The reaction In* + 3 HCl(g) + en(g) → In vacancy holding 3 H + InCl3(en)(g) (en = ethylenediamine) at a top In atom (originally bonded to 5 O) on clean In2O3(111) slab with the bixbyite structure (1.78 nm² surface cell) was studied in r2SCAN+rVV10 (remark: not checked against measurements; the last uptake includes an O atom's return to its site), where its overall reaction energy per atom removed equals -3.23 eV.

Within r2SCAN+rVV10, the reaction Ru(EtCp)(NC4H4) → C11H12NRu* + H* (by C-H scission; Ru(EtCp)(NC4H4) = (ethylcyclopentadienyl)(pyrrolyl)ruthenium) at a full inhibitor layer of butanethiol (bound by BuSH → C4H9S* + ½ H2; 5.7 per nm²), less one molecule per cell, on pristine Ru(0001) (1.57 nm² supercell) (remark: not checked against measurements) is found to have a reaction energy from the separated reactants to the adsorbed products of -0.35 eV.

Within harmonic transition-state theory on optB88-vdW//rev-vdW-DF2, the reaction Hf(NH)Cl* → Hf(NH)* + Cl* on Hf/N-terminated HfN(100) (remark: the same calculation in rev-vdW-DF2 missed its lab check on barriers; the program warned about an electronic state) is found to have a log₁₀ of the forward rate constant k_f (s⁻¹) at 200 °C of 2.7, a log₁₀ of the forward rate constant k_f (s⁻¹) at 300 °C of 4.4, a log₁₀ of the forward rate constant k_f (s⁻¹) at 400 °C of 5.7 and a lg(k_rev/s⁻¹) at 300 °C, site-normalised, unit coverages of 10.6.

the aqueous reaction H2O2 + Si(OH)(OSiH3)3 → Si(OH)(OOH)(OSiH3)2 + SiH3(OH) (undissociated molecules at 1 mol/L in pure water, no explicit solvent) was studied in ωB97M-V/SMD//B3LYP-D4 (remark: checked against only a few measurements), where its reaction free energy at 25 °C equals 28.9 kJ mol⁻¹ and its E_el(products) − E_el(reactants) equals 30.2 kJ mol⁻¹.

O_i in quartz (SiO2) in P3_221 (net spin moment: 1 μB for charge -1, 0 μB for charge -2, metastable defect configuration for charge -2) was studied in DFT-HSE06 (remark: such barriers missed their lab check, and real ones can be far lower), where its classical e⁻ capture barrier (CCD curve crossing, q_initial = -1) equals 0.10 eV, its Marcus barrier height for electron trapping at the defect with charge -1 equals 0.14 eV and its Marcus activation energy for hole capture by the defect in charge state -2 equals 0.91 eV.

the aqueous cleavage of the Si-Si bond of SiH2(SiH3)-SiH3 (a cluster model of silicon) by F⁻ with NH4⁺ (3 further explicit waters, etchant at 1 mol/L, its parts already together, associative path) was studied in DLPNO-CCSD(T)/CBS//B3LYP-D4 plus ωB97M-V/SMD solvation (remark: this method missed its lab check; no saddle was found, so a constrained structure stands in for it; in ωB97M-V/SMD it lies below a neighboring minimum, so is no barrier from that side), where its Gibbs free energy of TS2 (Si–Si bond cleavage) relative to the separated reactants at 25 °C equals 105.8 kJ mol⁻¹.

The reaction H* + H* → H2(g) (recombinative desorption) at two neighbouring top atoms (Si-H and Si-H) on H-covered 4H-SiC(0001) (0.98 nm² cell) was studied in HSE06-D3(BJ)//r2SCAN+rVV10 (remark: r2SCAN+rVV10 missed its lab check on barriers; a spin crossing wasn't calculated), where its E_a equals 3.32 eV and its overall energy barrier including desorption (largest rise from any state to a later one) equals 3.36 eV.

Within RPBE on rescaled r2SCAN geometries, O_i in Al1 C1 Ti2 in P6_3/mmc (energetically preferred site, O with 3 Al and 2 Ti neighbors, H2O as the O source, H2 released) (remark: not checked against measurements) is found to have a solution energy without ZPE correction of -0.92 eV and a solution energy E_sol with r²SCAN ZPE of -1.14 eV.

Within DFT-HSE06, a vacancy of Hf in HfO2 in Pca21 (charge -1, spin 1/2, about C1 symmetry, nucleus: O with 1 O at 1.32 Å and 1 Hf at 2.40 Å, part of the defect and with the most spin) (remark: the state is in doubt; the electron may be partly the host's own) is found to have a ¹⁷O principal hyperfine coupling constant (smallest in magnitude) of 49.4 MHz, a ¹⁷O HFC principal value A_ii (second largest in magnitude) of 52.1 MHz, a ¹⁷O A-tensor eigenvalue of largest magnitude of -266 MHz and a core-polarization contribution to the ¹⁷O isotropic hyperfine coupling constant of 88.2 MHz.

atomic F adlayer on Rh(111) (surface cell area 1.01 nm²) was studied in optB88-vdW//rev-vdW-DF2, where its average formation energy per adsorbate at a coverage of 1.0 nm⁻², relative to gas-phase F2 equals -2.63 eV, its average formation energy per adsorbate at a coverage of 4.0 nm⁻², relative to gas-phase F2 equals -2.63 eV, its average formation energy per adsorbate at a coverage of 6.0 nm⁻², relative to gas-phase F2 equals -2.59 eV, its average formation energy per adsorbate at a coverage of 7.9 nm⁻², relative to gas-phase F2 equals -2.54 eV, its average formation energy per adsorbate at a coverage of 9.9 nm⁻², relative to gas-phase F2 equals -2.44 eV and its average formation energy per adsorbate at a coverage of 11.9 nm⁻², relative to gas-phase F2 equals -2.35 eV.

the aqueous conversion of [MoO2(C2H4NO2)(OH)(H2O)] (distorted octahedral, singlet, ligand bound by 1 O on N and 1 carbonyl O, protonated at amide N) to [MoO2(C2H4NO2)(OH)] (square pyramidal, singlet, ligand bound by 1 O on N and 1 carbonyl O, protonated at amide N) (balanced by liquid water; ligand, in any protonation state: acetohydroxamate) was studied in r2SCAN-D4/SMD//B3LYP-D4 with no outer waters (remark: not checked against measurements), where its ΔG° at 25 °C equals 2.8 kJ mol⁻¹.

gaseous Ag(OH) (name: hydroxosilver) was studied in ωB97M-V without VV10//ωB97X-D3(BJ) (remark: not checked against measurements), where its static electronic polarizability (α_xx + α_yy + α_zz)/3 equals 4.82 Å3.

Within DD-RSH-CAM, Sb_Y in cubic Y2O3 in Ia-3 (8a site, CN = 6 (O), d_avg = 2.28 Å) (remark: the host's gap may be too wide) is found to have a transition level (0/2+) above E_v of 4.30 eV, a transition level (0/2+) below E_c of 2.78 eV, a transition level (2-/0) above E_v of 5.63 eV and a transition level (2-/0) below E_c of 1.45 eV.

Within HSE06 on r2SCAN geometries, an O atom (bonded to 1 In and 2 Ga; 2.89 Å from the defect) at interstitial H (charge +1; as a hydroxyl; nearest metals Ga at 2.3 Å, Ga at 2.3 Å, Ga at 2.5 Å, Ga at 2.9 Å and In at 3.2 Å) in amorphous In-Ga mixed oxide with a molar In-to-Ga ratio of 1:1 (remark: such values missed their lab check; a learned potential made the glass) is found to have a ¹⁷O NMR quadrupolar coupling parameter C_Q of 5.66 MHz.

Within LC-ωPBE-D3(BJ)/SMD//B3LYP-D4, the aqueous cleavage of the Ga-O bond of Ga(OH)2(H2O)-OZn(OH)(H2O)2 (a cluster model of an oxide of In, Ga, Zn or Sn, such as IGZO or ITO) by OH⁻ (3 additional explicit water molecules, 1 M etchant, hydrolysis) (remark: this method missed its lab check; the change with temperature is unreliable; the metal has fewer neighbors than in many solids, so may react far more easily than its film; the metal may hold too few waters; ωB97M-V's barriers on metals are below measured ones; forms with a further bridge, which can be much lower, were left out) is found to have a log10 of the Eyring rate constant per bond (s⁻¹) at 80 °C and 1 M etchant of 6.9.

The removal of one surface atom as AlF3(g) on rearranged form of amorphous Al2O3 with F, after adsorbing 7.2 HF per nm² (1.11 nm² cell) was studied in rev-vdW-DF2//r2SCAN+rVV10 (remark: not checked against measurements; a rebuilt layer, which a real surface needn't reach; an upper bound; one patch of a glass that a learned potential made), where its removal energy of the most easily removed site found, with surface species providing any ligands equals 3.32 eV.

Within DFT-r2SCAN, an O vacancy (charge +1; the missing O was bonded to 1 In, 1 Ga and 2 Zn; nearest metals Ga at 1.9 Å, Zn at 2.2 Å, Zn at 2.2 Å, In at 2.4 Å and In at 3.5 Å) in a-In–Ga–Zn–O with cation ratio In:Ga:Zn = 3:2:1 (remark: not checked against measurements; a learned potential made the glass; it may ionize in a larger cell; this form is never the stable one in HSE06) is found to have a root-mean-square width of the entire electron spin resonance spectrum arising from indium, gallium and hydrogen hyperfine interactions of 52.2 mT, a standard deviation of the full EPR spectrum due to In, Ga and H hyperfine splittings excluding the largest-contributing nucleus of 21.2 mT and a spin-density participation ratio normalised to a cell of about 170 atoms of 0.046.

Within r2SCAN+rVV10, a stack of MoSe2, WSe2 and WSe2 (bottom to top) in AbA BcB CaC stacking (stacking notation starts at the bottom, capitals mark anions, common in-plane lattice imposed on the layers) (remark: not checked against measurements) is found to have a Δz between the facing atomic planes of layers 1 and 2 (bottom layer = 1) of 3.272 Å and a Δz between the facing atomic planes of layers 2 and 3 (bottom layer = 1) of 3.282 Å.

Mo(CO)(NO)* → Mo(CO)* + NO* on Mo(111) was studied in RPBE//rev-vdW-DF2 (remark: this method puts whole depositions too far uphill), where its reaction energy with each species adsorbed separately equals 0.36 eV.

the gas-phase dissociative ionization e⁻ + SiMe2(OSiMe3)2 → (CH3)3SiOSi(CH3)2OSi(CH2)(CH3)2⁺ (rearranged) + H + 2 e⁻ (parent molecule: octamethyltrisiloxane) was studied in PBE0-D3(BJ)//ωB97X-D3(BJ) (remark: not checked against measurements), where its thermochemical reaction threshold ΔE(0 K) equals 9.93 eV.

vapor-phase GaH(AsH3) splitting into neutral GaH and AsH3 fragments was studied in ωB97M-V//ωB97X-D3(BJ) (remark: not checked against measurements), where its bond dissociation energy at 0 K equals 0.15 eV.

the gas-phase reaction La(nPr)3 → La(nPr)2 + nPr was studied in ωB97M(2)//PBE0-D3(BJ) (remark: not checked against measurements), where its enthalpy of bond dissociation at 298 K equals 273.2 kJ mol⁻¹.

the Si-terminated fluorite NiSi2(111) / 8 C atoms per nm² / Si-terminated fluorite NiSi2(111) junction (listed from the bottom up, close-packed rows parallel, the two leads aligned) was studied in DFT-r2SCAN (remark: an idealized interface; a lower structure may exist), where its mean Bader partial charge of C in the interlayer equals -1.27 e, its shortest C-Si contact equals 1.81 Å and its shortest C-Ni contact equals 1.88 Å.

Pt in place of one Si atom in the top plane of the Si-terminated PtSi(011) surface (axes b < a < c) was studied in rev-vdW-DF2, where its h_Pt above the clean-surface top atomic plane equals 0.06 Å, its Pt offset from the lattice site equals 0.16 Å, its distance between Pt and the closest Si atom equals 2.36 Å, its Pt-to-nearest-Pt distance equals 2.70 Å, its Pt Bader charge equals -0.46 e and its maximum host-atom displacement equals 0.38 Å.

The initial uptake of bis(cyclopentadienyl)ruthenium after the inhibitor (dimethylamino)trimethylsilane (100 Pa; a full layer wherever it stays) on pristine Ru(0001) against a methylated amorphous SiO2 model of SiOCH bearing 2.8 Si-CH3 and 1.4 OH groups per nm² (precursor partial pressure 10 Pa) was studied in transition-state theory on r2SCAN+rVV10 (no better than guessing on published processes) (remark: this method missed its lab check on sticking probabilities; first steps on ideal surfaces, not a film's selectivity; one patch of a glass that a learned potential made; the slab may have a lower form; this approach missed its lab check on selectivity; uptake on Ru(0001) may be too high), where its log10 of the uptake rate ratio of Ru(0001) to SiOCH at 150 °C equals 30.0, its log10 of the uptake rate ratio of Ru(0001) to SiOCH at 250 °C equals 24.1 and its log10 of the uptake rate ratio of Ru(0001) to SiOCH at 350 °C equals 20.1.

Within ωB97M-V/SMD//B3LYP-D4 with 12 explicit outer waters, the dissociation of [Co(HO2)(H2O)5]⁺ into [Co(HO2)(OH)(H2O)4] and H⁺ in aqueous solution (ligand, in any protonation state: peroxide) (remark: this method missed its lab check; the method's mean absolute error on like measurements is 1.6 log units) is found to have a −log K_a at 25 °C of 9.9 and a standard Gibbs energy of reaction (Δ_rG°) at 25 °C of 56.5 kJ mol⁻¹.

the second transition state in the aqueous oxidation of the Si-H bond of Si(OSiH3)3-H (a cluster model of silicon's native oxide) by H2O2 with HF (3 further explicit waters, etchant at 1 mol/L, its parts already together, multistep oxidation; at this point: H-O forms, Si-H breaks, O-O breaks and H transfer) was studied in ωB97M-V/SMD//B3LYP-D4, where its Si-H Wiberg bond order (bond to the leaving group) equals 0.52, its IAO charge on the central Si atom equals 1.70 e and its IAO atomic charge on the departing H atom equals -0.17 e.

Within HSE06 on r2SCAN geometries, an O atom (bonded to 3 In and 1 Ga; 2.88 Å from the defect) at an O vacancy (charge +2; the missing O was bonded to 3 In and 1 Ga; nearest metals Ga at 2.2 Å, In at 2.2 Å, In at 2.3 Å, In at 2.6 Å and Ga at 3.4 Å) in amorphous InGaZnO4 (remark: such values missed their lab check; a learned potential made the glass) is found to have a ¹⁷O NMR quadrupolar coupling parameter C_Q of 3.07 MHz.

A gain peak (mostly the Si-H stretch of SiH bonded to four Si) in the infrared difference spectrum (after less before, reacting groups only, field normal to the surface, 20 cm-1 line width) of the step PH3(g) → PH2* + H* (at an adatom and the nearest rest atom (bare Si and bare Si)) on clean Si(111)-2×2 with adatoms (cell area 1.5 nm²) was studied in r2SCAN+rVV10 (remark: the product may have lower forms), where its harmonic normal-mode frequency equals 2127 cm^-1.

Within r2SCAN on r2SCAN+rVV10 geometries, a free-standing (110) film of 8 cation layers cut from monoclinic (P21/c) Hf0.5Zr0.5O2 (Hf and Zr in alternate planes, at +3% biaxial strain, bare) (remark: not checked against measurements) is found to have a surface energy σ (mean of both faces, relative to the equally strained crystal) of 1.48 J/m^2, an E − E_bulk(monoclinic P21/c, unstrained) of 519.9 meV per cation, an energy of the corresponding bulk at the same strain with respect to unstrained monoclinic (P21/c) bulk of 52.1 meV per cation and an absolute difference in E_vac between the top and bottom surfaces of 0.01 eV.

Within RPBE on r2SCAN geometries, an V atom inserted into amorphous Ta36Si14N50 (inserted into the largest voids, then relaxed, average over sites) (remark: not checked against measurements; a learned potential made the glass; the glass settled further at some sites) is found to have a solution energy with bulk vanadium as the reference state of -0.31 eV.

the gas-phase dissociative electron attachment e⁻ + Hf(OMe)3(SMe) → Hf(OMe)3 + SMe⁻ was studied in B2GP-PLYP-D3(BJ)//ωB97X-D3(BJ) (remark: not checked against measurements), where its thermochemical reaction threshold ΔE(0 K) equals 2.21 eV.